DFT results

## CaAl$_{2}$Se$_{2}$S$_{2}$ (space group Cccm), (011) surface, outermost layer SeS, subsurface Al, from the bulk band edges
HSE06 results
ionization potential: 7.10 eV

## B$_{0.969}$Fe$_{0.031}$As (space group F-43m), configurationally random alloy
r²SCAN results
mean abs. μ$_{spin}$ in Fe spheres: 1.10 Bohr magnetons